Simulation summary

According to transition-state theory on HSE06-D3(BJ)//r2SCAN+rVV10, the reaction Mo(CO)6 → Mo(CO)5* + CO on non-crystalline HfO2 with an areal fluorine density of 6.7 atoms nm⁻² (1.19 nm² slab cell, gas phase at 10 Pa) (remark: r2SCAN+rVV10 missed its lab check on sticking probabilities; includes a rearrangement of the surface; one patch of a glass that a learned potential made; the slab has a lower form) has a base-10 logarithm of the per-site net rate in s⁻¹ at 150 °C, assuming no competing reactions of -7.2, a base-10 logarithm of the per-site net rate in s⁻¹ at 250 °C, assuming no competing reactions of -6.0, a base-10 logarithm of the per-site net rate in s⁻¹ at 350 °C, assuming no competing reactions of -5.1 and a base-10 logarithm of the per-site net rate in s⁻¹ at 450 °C, assuming no competing reactions of -4.5. According to transition-state theory on optB88-vdW//r2SCAN+rVV10, the reaction O-H* + Ru(acac)3 → O-Ru(acac)2* + Hacac (Ru(acac)3 = tris(acetylacetonato)ruthenium) at a full inhibitor layer of (dimethylamino)trimethylsilane (bound by SiMe3(NMe2) + H* → SiC3H9* + C2H7N; 2.8 per nm²), less one molecule per cell, on a-SiO2 with an OH site density of 4.1 sites/nm² (1.45 nm² slab cell, gas phase at 10 Pa) (remark: not checked against measurements; crowded by its periodic images; from a constrained structure, not a true saddle; one patch of a glass that a learned potential made; the slab has a lower form; the top may be a constrained point on the way into the layer; with estimated vibrations) has a base-10 logarithm of the per-site net rate in s⁻¹ at 150 °C, assuming no competing reactions of -11.8, a base-10 logarithm of the per-site net rate in s⁻¹ at 250 °C, assuming no competing reactions of -10.4 and a base-10 logarithm of the per-site net rate in s⁻¹ at 350 °C, assuming no competing reactions of -9.4. At the transition-state theory on r2SCAN+rVV10 level, the reaction Hf(NMe2)4 → C8H23HfN4* + H* (by C-H scission; Hf(NMe2)4 = tetrakis(dimethylamido)hafnium) at a full inhibitor layer of aniline (bound by aniline → C6H6N* + ½ H2; 2.7 per nm²) on clean (110) surface of tungsten (1.48 nm² slab cell, gas phase at 10 Pa) (remark: not checked against measurements; an unconfirmed saddle; the inhibitors move aside, over an unknown barrier; with estimated vibrations) shows a log10 of the prefactor of the reaction from the adsorbed state in s⁻¹ at 250 °C of 8.5 and a log k (base 10, k in s⁻¹) for the surface reaction from the adsorbed state at 250 °C of 0.8. At the r2SCAN+rVV10 level, the reaction [C8H18O3P]* + Ru(tmm)(CO)3 → [C8H18O3P]Ru(tmm)(CO)2* + CO (Ru(tmm)(CO)3 = tricarbonyl(trimethylenemethane)ruthenium) at a full inhibitor layer of octylphosphonic acid (bound by OctPO3H2 → PC8H18O3* + ½ H2; 5.4 per nm²), less one molecule per cell, on bare Cu(111) (1.48 nm² cell) (remark: not checked against measurements; from a constrained structure, not a true saddle; its electronic state is in doubt; the reference layer relaxed to a lower form) shows a transition-state level, with the zero of energy at the separated reactants of 3.45 eV and an activation barrier from the adsorbed state of 3.82 eV. According to r2SCAN+rVV10, the reaction Ru(EtCp)(NC4H4) → C11H12NRu* + H* (by C-H scission; Ru(EtCp)(NC4H4) = (ethylcyclopentadienyl)(pyrrolyl)ruthenium) on clean (0001) surface of cobalt (cell footprint 0.84 nm²) (remark: crowded by its periodic images) has a ZPE contribution to the energy of the transition state measured from the separated reactants of -0.27 eV. At the transition-state theory on optB88-vdW//r2SCAN+rVV10 level, bis(ethylbenzene)molybdenum adsorbed on native oxide of molybdenum, modeled as amorphous MoO3 with 4.1 OH per nm² (1.46 nm² slab cell, gas phase at 10 Pa) (remark: not checked against measurements; one patch of a glass that a learned potential made) shows a log10 of the equilibrium fractional coverage by the intact molecule at 250 °C, ignoring reactions of 0.0. At the transition-state theory on optB88-vdW//r2SCAN+rVV10 level, the reaction Mo(CO)6 → Mo(CO)5* + CO* at a full inhibitor layer of ethanethiol (bound by EtSH → C2H5S* + ½ H2; 5.9 per nm²), less one molecule per cell, on clean (110) surface of molybdenum (1.54 nm² slab cell, gas phase at 10 Pa) (remark: not checked against measurements; from a constrained structure, not a true saddle; the inhibitors move aside, over an unknown barrier; the top may be a constrained point on the way into the layer; with estimated vibrations) shows a base-10 logarithm of the per-site net rate in s⁻¹ at 150 °C, assuming no competing reactions of -14.0, a base-10 logarithm of the per-site net rate in s⁻¹ at 250 °C, assuming no competing reactions of -11.9 and a base-10 logarithm of the per-site net rate in s⁻¹ at 350 °C, assuming no competing reactions of -10.5. According to transition-state theory on rev-vdW-DF2//r2SCAN+rVV10, (cyclopentadienyl)indium adsorbed on a full inhibitor layer of aniline (bound by aniline + OH* → C6H6N* + H2O; 4.5 per nm²), less one molecule per cell, on amorphous Al2O3 with 7.2 OH per nm² (1.11 nm² cell) (remark: not checked against measurements; one patch of a glass that a learned potential made; the slab has a lower form; with estimated vibrations) has a log10[k_des,mol (s⁻¹)] at 150 °C of 12.8.